Computed values

r2SCAN on r2SCAN+rVV10 geometries run on clean (110) surface of tantalum, surface Ta atom (bonded to H and 10 Ta, and to Si of the adsorbate; level with the adsorbate-free surface's top heavy atom; one of 3 alike) beside reacted SiH4 (split into SiH (on Ta) and 3 × H (on Ta)), coverage 0.81 × 10¹⁴ cm⁻² (remark: other products may be lower) finished: Bader effective charge of tantalum in the ground state = 0.26 e, QTAIM charge of Ta in the presence of the core hole, including the hole's charge = -0.52 e, range of initial-state Ta 4f7/2 core-level shifts among like atoms (max − min) = 0.29 eV